Simulation summary

Cs4HTeCl (I4mm) by r2SCAN+rVV10 => computed smallest valence-to-conduction band separation at the same k-point 2.28 eV, computed band gap including spin-orbit coupling 2.07 eV
S2Cl2 (Fdd2) by r2SCAN+rVV10 => n(S 3p) per atom summed over filled states 3.8, n(Cl 3p) per atom summed over filled states 5.2, band center ε_3p − E_VBM of occupied Cl states -2.49 eV
KSH (P2_1/m) by r²SCAN => n(K 3p) per atom summed over filled states 6.0, band center ε_3p − E_VBM of occupied K states -12.62 eV, n(H 1s) per atom summed over filled states 0.8, band center ε_1s − E_VBM of occupied H states -6.81 eV, n(S 3p) per atom summed over filled states 5.0, band center ε_3p − E_VBM of occupied S states -1.23 eV
CaMgPt2 intermetallic (Pmmm) by r²SCAN => magnitude of e²qQ/h at the Mg site 2.30 MHz, highest-frequency Mg NQR line 0.610 MHz